CuTiO2(TeO3) in P-1, #2 / r2SCAN+rVV10 (remark: the magnetic order is undecided) / maximum local magnetic moment: 0.68 Bohr magnetons / μ0M: 0.11 T / min(E_non-FM) − EFM: 0.0 meV per magnetic atom
LaCr3As3 in P21/m, #11 / r2SCAN+rVV10 / maximum local magnetic moment: 2.91 Bohr magnetons / μ0M: 0.00 T / magnitude of the spin polarization at the Fermi level: 0.00 % / min(E_non-FM) − EFM: -286 meV per magnetic atom